Compound; Space group; Case; Functional; Result
W; Im-3m; +2% biaxial strain in the (111) plane; PBEsol; "ab-plane ρ × λ 8.434 10⁻¹⁶ Ω m²; ρλ product along [001] 8.187 10⁻¹⁶ Ω m²; strain energy per atom 20.91 meV atom⁻¹; avg. in-plane stress (+ = tension) 10.46 GPa"
B2 ScRu; Pm-3m, cubic; +0.5% biaxial strain parallel to (001); LDA; "ab-plane ρ × λ 6.232 10⁻¹⁶ Ω m²; ρλ product along [001] 6.144 10⁻¹⁶ Ω m²; strain energy per atom 0.632 meV atom⁻¹; avg. in-plane stress (+ = tension) 1.429 GPa"
hcp Cd; P63/mmc; -; r2SCAN; "ab-plane ρ × λ 12.93 10⁻¹⁶ Ω m²; ρλ product along [001] 11.92 10⁻¹⁶ Ω m²"
hcp Sc; P63/mmc; -; LDA; "ab-plane ρ × λ 13.34 10⁻¹⁶ Ω m²; ρλ product along [001] 5.042 10⁻¹⁶ Ω m²"
In; I4/mmm; at 1 GPa; r2SCAN; "ab-plane ρ × λ 6.743 10⁻¹⁶ Ω m²; ρλ product along [001] 7.579 10⁻¹⁶ Ω m²"
hcp silver; -; -; revPBE; "ab-plane ρ × λ 8.535 10⁻¹⁶ Ω m²; ρλ product along [001] 9.175 10⁻¹⁶ Ω m²"
beta-brass (CuZn); Pm-3m, cubic; +2% biaxial strain parallel to (111); r2SCAN; "ab-plane ρ × λ 7.164 10⁻¹⁶ Ω m²; ρλ product along [001] 7.048 10⁻¹⁶ Ω m²"
niobium; Im-3m, cubic; under biaxial strain of +1.5% in the (001) plane, other dimensions fixed; PBEsol; "ab-plane ρ × λ 3.952 10⁻¹⁶ Ω m²; ρλ product along [001] 3.881 10⁻¹⁶ Ω m²; avg. in-plane stress (+ = tension) 5.745 GPa"